reaction Al(CH3CH(CH2)CH3)2(CH3)* → Al(CH3CH(CH2)CH3)(CH3)* + CH3CH(CH2)CH3* on Al-terminated γ-TiAl(110); harmonic transition-state theory on r²SCAN+rVV10//rev-vdW-DF2 (remark: the same calculation in rev-vdW-DF2 missed its lab check on barriers; the slab's lower magnetic state isn't used); log10 of the forward rate constant in s⁻¹ (200 °C): 11.5; log10 of the forward rate constant in s⁻¹ (300 °C): 11.8; log10 of the forward rate constant in s⁻¹ (400 °C): 12.0; log10 of the backward rate constant in s⁻¹ (300 °C, per site at unit coverages): 9.7; log10 of the reaction probability per collision from the gas (300 °C): 0.0
MeNH2 adsorbed on amorphous SiO2 with 4.1 OH per nm², coverage 0.69 per nm², intact; RPBE-D3//r²SCAN+rVV10 (remark: the same calculation in r2SCAN+rVV10 missed its lab check; one small patch, and a learned potential made the glass; the surface is metastable, as it has a lower form); adsorption energy (negative if bound): -0.98 eV